Simulation summary

We ran r2SCAN+rVV10 on Sc(NH3)(NH2)F2 (P21/c) and found that its Sc 3d PDOS per atom integrated over occupied states is 1.1, its barycentre of the filled part of the Sc 3d band referenced to the valence band edge Ev is -2.45 eV, its N 2p PDOS per atom integrated over occupied states is 4.4, its barycentre of the filled part of the N 2p band referenced to the valence band edge Ev is -3.04 eV, its H 1s PDOS per atom integrated over occupied states is 0.4 and its barycentre of the filled part of the H 1s band referenced to the valence band edge Ev is -5.31 eV.

We ran r²SCAN on MoPd12Zn3 intermetallic (P4/mmm, no. 123) and found that its σ_abs/V for a small spherical nanoparticle in water at λ = 400–700 nm is 13 μm²/μm³ and its σ_abs/V for a small spherical nanoparticle in water at λ = 700–1350 nm is 3.2 μm²/μm³.

When LaNp2O6 (P-1) is calculated with r2SCAN+U, the absolute difference between majority- and minority-spin VBM energies is 1.43 eV and the energy of the other spin channel's band edge above the conduction band minimum is 0.92 eV.

We ran HSE on In2AgAsTe2 (I-4m2, no. 119) and found that its computed min. direct gap is 0.52 eV, its computed band gap including spin-orbit coupling is 0.32 eV and its computed minimum direct band gap with spin-orbit coupling is 0.32 eV.